First-principles data

a shorted capacitor of wurtzite Al0.67Sc0.33N (0001) between Al(111) electrodes, 8 cation planes thick, ordered alloy with zigzag chains of the rarer cation, fcc Al strained to fit the film, abrupt single-domain model, with 1/3 N removed for each outermost cation at its top interface, polarized away from the top interface | LDA on r2SCAN+rVV10 geometries (remark: not checked against measurements; an electrode reconstructed in the reference capacitor) | shift in the top-electrode electron injection barrier, referenced to the stoichiometric interface: -0.20 eV
a-SiO₂ with an OH site density of 4.1 sites/nm², HfI4 adsorbed on a full inhibitor layer of (dimethylamino)trimethylsilane (bound by SiMe3(NMe2) + H* → SiC3H9* + C2H7N; 2.8 per nm²), less one molecule per cell,, 1.45 nm² surface unit cell | transition-state theory on HSE06-D3(BJ)//r2SCAN+rVV10 (remark: not checked against measurements; one patch of a glass that a learned potential made; the slab has a lower form; with estimated vibrations) | molecular desorption activation energy from the local Arrhenius slope at 250 °C: 1.06 eV | log10 of the first-order rate constant for molecular desorption in s⁻¹ at 150 °C: 5.5 | log10 of the first-order rate constant for molecular desorption in s⁻¹ at 250 °C: 7.9 | log10 of the first-order rate constant for molecular desorption in s⁻¹ at 350 °C: 9.5
decomposition of surface-bound CH₃CH₂CH to surface-bound CH₃CH₂C and hydrogen adatom on Co(0001) | optB88-vdW//rev-vdW-DF2 (remark: not checked against measurements) | reaction energy for separately adsorbed reactants and products: -0.58 eV
rhombohedral Al₅Mo (R-3c), anti-site disordering, chemical long-range order 0.74 on a scale from 0 for random to 1 for ordered, stationary atoms, mean over directions | PBEsol + Kubo-Greenwood (remark: not checked against measurements) | electrical resistivity in the T → 0 limit: 220 uOhm cm
gaseous ZnClBr, name: bromochlorozinc | r2SCAN-D4//ωB97X-D3(BJ) (remark: this method's mean absolute error is over its lab check's limit) | vertical ionization energy: 10.61 eV
conversion of [Sn(H₂O)₅]²⁺ to [Sn(C₂H₈N₂)(H₂O)₂]²⁺ in water with uptake of one C₂H₈N₂ and loss of 3 H₂O, ligand, in any protonation state: ethylenediamine | DLPNO-CCSD(T)/CBS//B3LYP-D4 plus ωB97M-V/SMD solvation with no outer waters (remark: the same calculation in ωB97M-V/SMD missed its lab check; the method's mean absolute error on like measurements is 9.5 log units) | log10 of the stability constant at 25 °C: 17.4
gas-phase reaction P(NEtMe)3 → PH(NEtMe)2 + MeN=CHMe | CCSD(T)//PBE0-D3(BJ) (remark: not checked against measurements) | Δ‡H at 298 K (one step): 268.9 kJ/mol
3C-SiC (F-43m) with P on 3.12% of the C sites (1.5×10²¹ cm⁻³), periodic array of neutral dopants, at the undoped r2SCAN lattice, no spin-orbit coupling | TASK on r2SCAN geometries (remark: not checked against measurements) | ΔE_V on doping (host-core aligned): -0.006 eV | spectral weight retained by the valence band edge: 97 % | P character of the VBM: 4.6 % | doping-induced conduction band edge shift (aligned at the host cores): -0.144 eV | spectral weight P_Km(k) of the conduction band edge state: 99 % | P character at the bottom of the conduction band: 3.2 %
diamond cubic Si, interstitial lithium atom next to a substitutional zinc atom, total magnetization (μB): 1 for q = 0, 0 for q = -1 | HSE06 | acceptor ionization energy (0/1-): 0.24 eV | (0/1-) thermodynamic transition level below the conduction band edge: 0.90 eV
vacancy-compensated Sc-doped HfO₂ (monoclinic, P21/c) with 12.5% Sc on cation sites and 3.12% vacancies on O sites, epitaxially strained to the (001) plane of the polar phase at -2% biaxial strain, in its own lowest-energy orientation, single Hf₂₈Sc₄O₆₂ SQS | r2SCAN+rVV10 | average Born effective charge of Sc: 3.88 e | average Born effective charge of Hf: 5.08 e | average Born effective charge of O: -2.55 e
amorphous-phase InGaZnO₄, Ga atom (neighbours O at 1.84, 1.84 and 1.86 Å; nearest metal Zn at 2.80 Å; 1.63 Å from the defect) with the most spin in its sphere at an O vacancy (charge +1; the missing O was bonded to 2 Ga and 2 Zn; nearest metals Ga at 1.6 Å, Zn at 1.9 Å, Zn at 2.4 Å, Ga at 2.4 Å and Zn at 3.5 Å) | HSE06 on r2SCAN geometries (remark: not checked against measurements; a learned potential made the glass; this method's Ga and In couplings were 30 to 70% too small in two measured radicals; the isotropic part lacks core polarization; this form is never the stable one in HSE06) | isotropic component of the ⁶⁹Ga hyperfine coupling tensor: 1161 MHz | smallest-magnitude ⁶⁹Ga A-tensor principal value: 1096 MHz | ⁶⁹Ga hyperfine tensor eigenvalue of second-largest magnitude: 1099 MHz | ⁶⁹Ga hyperfine tensor eigenvalue of greatest magnitude: 1288 MHz
tetragonal HfAg (P4/nmm), r2SCAN lattice parameters and atomic positions | PBEsol | Sharvin conductance per unit area through the (001) plane: 0.449 ×10¹⁵ S/m² | Sharvin conductance per unit area through the (100) plane: 0.613 ×10¹⁵ S/m² | Sharvin conductance per unit area through the (110) plane: 0.583 ×10¹⁵ S/m² | Sharvin conductance per unit area through the (101) plane: 0.590 ×10¹⁵ S/m² | Sharvin conductance per unit area through the (111) plane: 0.578 ×10¹⁵ S/m²